First-principles data

With r2SCAN+rVV10, we obtain for Hf-substituted wurtzite GaN (cation-site fraction 18.8%) with compensating cation vacancies (cation-site fraction 6.25%) (unstressed, disorder represented by a single Ga36Hf9N48 quasirandom cell) a mean Born effective charge of Ga, ⊥ c of 2.71 e, an average Born effective charge of Ga along the c axis of 2.80 e, a mean Born effective charge of Hf, ⊥ c of 3.66 e, an average Born effective charge of Hf along the c axis of 4.35 e, a mean Born effective charge of N, ⊥ c of -2.72 e and an average Born effective charge of N along the c axis of -2.92 e.

With r2SCAN+rVV10, we obtain for wurtzite-structure GaN with 33.3% of its cation sites occupied by Y ((0001) film, in-plane biaxial strain -3%, a single quasi-random Ga32Y16N48 configuration) a mean Born effective charge of Ga, ⊥ c of 2.66 e, an average Born effective charge of Ga along the c axis of 2.79 e, a mean Born effective charge of Y, ⊥ c of 3.28 e, an average Born effective charge of Y along the c axis of 3.38 e, a mean Born effective charge of N, ⊥ c of -2.87 e and an average Born effective charge of N along the c axis of -2.98 e.

With r2SCAN+rVV10, we obtain for ZrO2 with the monoclinic P21/c structure and dual cation substitution by Ga (3.12%) and Ta (3.12%) (unstressed, disorder represented by a single Zr30GaTaO64 quasirandom cell) a mean BEC of Ga of 3.72 e, a mean BEC of Zr of 5.30 e, a mean BEC of Ta of 6.27 e and a mean BEC of O of -2.64 e.

With r2SCAN+rVV10, we obtain for ZrO2 in the tetragonal P42/nmc structure with Ga replacing 6.25% of the cations, charge-balanced by vacancies on 1.56% of the O sites (on a (111) polar-phase template at +3% epitaxial strain, in its own energetically favored orientation, one Zr30Ga2O63 quasirandom configuration) (remark: the tetragonal cell is distorted, and is tetragonal only on average) a mean BEC of Ga of 3.30 e, a mean BEC of Zr of 5.33 e and a mean BEC of O of -2.64 e.

With r2SCAN+rVV10, we obtain for wurtzite-structure Ga0.75Sc0.25N with 4.17% of its cation sites occupied by Y (unstressed, disorder represented by a single Ga34Sc12Y2N48 quasirandom cell) a mean Born effective charge of Ga, ⊥ c of 2.70 e, an average Born effective charge of Ga along the c axis of 2.78 e, a mean Born effective charge of Sc, ⊥ c of 3.04 e, an average Born effective charge of Sc along the c axis of 3.32 e, a mean Born effective charge of Y, ⊥ c of 3.26 e and an average Born effective charge of Y along the c axis of 3.49 e.

With r2SCAN+rVV10, we obtain for wurtzite GaN with 25% Mg and 25% Ge on the cation sublattice (unstressed, disorder represented by a single Ga24Mg12Ge12N48 quasirandom cell) a mean Born effective charge of Ga, ⊥ c of 2.65 e, an average Born effective charge of Ga along the c axis of 2.76 e, a mean Born effective charge of Mg, ⊥ c of 1.87 e, an average Born effective charge of Mg along the c axis of 2.00 e, a mean Born effective charge of Ge, ⊥ c of 3.09 e and an average Born effective charge of Ge along the c axis of 3.21 e.

With r2SCAN+rVV10, we obtain for wurtzite-structure GaN with 4.17% of its cation sites occupied by Sb (unstressed, disorder represented by a single Ga46Sb2N48 quasirandom cell) a mean Born effective charge of Ga, ⊥ c of 2.67 e, an average Born effective charge of Ga along the c axis of 2.81 e, a mean Born effective charge of Sb, ⊥ c of 2.90 e, an average Born effective charge of Sb along the c axis of 3.35 e, a mean Born effective charge of N, ⊥ c of -2.68 e and an average Born effective charge of N along the c axis of -2.83 e.

With r2SCAN+rVV10, we obtain for wurtzite-structure GaN with 8.33% of its cation sites occupied by Yb (unstressed, disorder represented by a single Ga44Yb4N48 quasirandom cell) a mean Born effective charge of Ga, ⊥ c of 2.65 e, an average Born effective charge of Ga along the c axis of 2.78 e, a mean Born effective charge of Yb, ⊥ c of 2.91 e, an average Born effective charge of Yb along the c axis of 3.24 e, a mean Born effective charge of N, ⊥ c of -2.67 e and an average Born effective charge of N along the c axis of -2.82 e.